| Formula | Symmetry | System | Method | Remark | Result |
|---|---|---|---|---|---|
| Ga₄Te₂SeS | - | neutral v_Ga (site 6 of 8) in a sheet, 32-site supercell | r2SCAN+D3(BJ) | doubtful | total spin magnetic moment of the cell 0.333 Bohr magnetons; maximum local spin moment 0.081 Bohr magnetons |
| Rh5Ge3 | - | (100) film, about 14 Å thick, with Au for the outermost Rh | DFT-r2SCAN | - | work function Φ 4.63 eV |
| Al₂BP₃ | Imm2 | (100)-oriented surface, film 5.4 angstroms in thickness | HSE12s | - | ionization energy 5.93 eV |
| Y₂Pt₄InGe₃ | C222 | Si_Ge (8-fold site), 1/9 substitution | PET-MAD-S 1.6 (machine-learned potential) | - | substitution energy -0.24 eV |
| InAlAsSb | P3m1 | neutral In_As, 36 atoms per supercell, pure elements as reference | DFT-r2SCAN | doubtful | formation energy 2.53 eV |
| Nb₇Ru | I4/mmm | neutral v_Ru, Nb-rich limit, 32-atom supercell | DFT-r2SCAN | - | formation energy 3.12 eV |
| In₆GaAs₇ | I4̄m2 | Hg_In (site 1 of 3), 1/12 substitution | PET-OMAD-S (machine-learned potential) | - | substitution energy 1.00 eV |
| V₃Mo | Immm | (010)-oriented surface, film 12.8 angstroms in thickness | DFT-HSE06 | - | calculated energy band gap 0.00 eV |
| Ca2Ir3NiGe4 | C222 | - | DFT-PBEsol | - | N(E) within ~0.4 eV of E_F 0.544 states/eV per atom |
| Ti₅MoZn₄ | P4/mmm | neutral Zn_Ti (site 2 of 3), 40 atoms per supercell, pure elements as reference | DFT-PBEsol | - | formation energy 0.40 eV |
| Ba2Se3S | P1 | Bi substituting for Se (site 2 of 3), 1 in 18 | r2SCAN+D4 | doubtful: it includes the strain energy of another functional's geometry | substitution energy 1.72 eV |
| Ti3Sn | Pm-3m | Bi substituting for Sn, 1 in 8 | DFT-PBEsol | - | N(E) within ~0.4 eV of E_F 1.461 states/eV per atom |
| Y₂Sc₂Cu₄O₄TeSe₃ | I4mm | - | DFT-PBEsol | - | E_form -1.92 eV/atom |
| Ti₃VTe₈ | R3̄m | neutral Nᵢ, 24 atoms per supercell, pure elements as reference | PET-OMat-S (machine-learned potential) | doubtful: it includes the strain energy of another functional's geometry | formation energy 0.39 eV |
| Sc₃InGaN₅ | R3m | - | DFT-r2SCAN | - | calculated largest spacing between adjacent energy levels near the Fermi level 1.056 eV; calculated HOMO-LUMO gap 1.056 eV |
| Nb7Rh | R-3m | neutral H interstitial, 32-atom cell | DFT (LDA) | - | N(E) within ~0.4 eV of E_F 0.848 states/eV per atom |